- beta-gallium sesquioxide in C2/m, no. 12, Mo_Ga, charge +2, spin 1/2, on the Ga site with 6 O at a mean 2.00 Å, about Cs symmetry, nucleus: Ga with 6 O at 1.91 to 2.11 Å, 3.14 Å from the atom with the most spin, mean of 2 alike: DD-PBE0 on HSE06 geometries ⁶⁹Ga quadrupolar coupling constant CQ 16.0 MHz, Voronoi atomic spin population ρ 0.011 electrons
- alpha-gallium mononitride, Mo_i, charge +3, spin 3/2, about Cs symmetry, nucleus: Ga with 4 N at 1.81 to 2.07 Å and 1 Mo at 2.44 Å, 2.44 Å from the atom with the most spin, mean of 2 alike: PBEsol on HSE06 geometries ⁶⁹Ga quadrupolar coupling constant CQ -63.5 MHz, Voronoi atomic spin population ρ 0.036 electrons